| compound | case | functional | remark | mean I nearest-neighbour bond length [Å] | shortest bond length around I [Å] | length of the longest bond between iodine and its nearest neighbours [Å] | I off-center displacement [Å] | avg. NN bond length of the replaced host atom (undoped) [Å] |
|---|---|---|---|---|---|---|---|---|
| ZnO (hexagonal, P63mc) with 6.25% I occupancy on the O site (2.6×10²¹ cm⁻³) | periodic array of neutral dopants, at the undoped r2SCAN lattice, site symmetry 3m | r2SCAN meta-GGA | not checked against measurements | 2.512 | 2.485 | 2.593 | 0.23 | 1.973 |